DFT results

| crystal | space group | system | method | static dielectric constant |
|---|---|---|---|---|
| monoclinic GeZr2O6 | Cm, no. 8 | - | r2SCAN+D3(BJ) | 21.9 |
| Sr2Sb2O7 | Imma | -2.4% biaxial strain in the (001) plane, other dimensions held | r2SCAN meta-GGA | 12.2 |